DFT results

La₂FeC₂ in C2/m; r2SCAN; formation energy per atom -0.17 eV per atom
Rb₃GdF₆ in C2; HSE06; computed smallest direct gap 7.90 eV